First-principles data

crystal; symmetry; theory; remark; average electron effective mass [m₀]
2H-AlCuO₂; P6₃/mmc, No. 194; PBEsol; -; 0.68
Ag₂Ba₂AsSb; P6̄m2, No. 187; HSE06; -; 0.07
Al₇NAs₆; R3, No. 146; PBEsol; -; 0.30
AuPbSnCl₇; P1, No. 1; r2SCAN; doubtful; 2.27
Be₂MgSe₂S; Cc, No. 9; r2SCAN; -; 0.38
BiIn₂SbS₂; Cm, No. 8; rVV10; -; 0.12
Cu3InRh2O6; C2/m; LDA; -; 0.69
TiAg₂Se₃; Imm2, No. 44; TPSS; doubtful; 1.22
RaCaPd2O6; P3m1; LDA; -; 2.57
In4SeS3; Cm; SCAN+rVV10; doubtful: the cell isn't fully relaxed; 0.15
Hf₄N₄At₃Br; Fmm2, No. 42; HSE06+D3(BJ); -; 0.42
BaRbSbCl₆; P312, No. 149; PBEsol; -; 1.25
CaCdZn2Te4; R3m; LDA; -; 0.09
KCaP; P-62m; optB88-vdW; -; 0.17
SnCaSe₂; R3̄m, No. 166; PBEsol; -; 0.19
AlZn₂AgS₂O₂; Fmm2, No. 42; LMBJ; -; 0.33
SnLiCsBr₄Cl₂; C2, No. 5; rev-vdW-DF2; -; 0.83
CdMgO₂; Pmmn, No. 59; mBJ; -; 0.35
AlInSe₃; C2/m, No. 12; r2SCAN+D3(BJ); -; 0.20
PbIrZrLi; F4̄3m, No. 216; mTASK; -; 0.38
NiSrSeO₆; P312, No. 149; HSE06; -; 2.23
NbZr₂LuO₈; I4̄, No. 82; r2SCAN; -; 1.98
CaBaC₄N₄S₄; C2, No. 5; AK13; -; 2.85
Rb2NaInBr4; P2/m; r2SCAN; -; 0.62